DFT results

Formula & Space group & Method & Remark & Formation energy referenced to the F-43m phases of CuCl and AgCl [meV per atom] \\
\hline
CuAgCl$_{2}$ & P-4m2 & PET-OMAD-S (machine-learned potential) & doubtful: the cell and its end members may not have kept one structure & -0.028 \\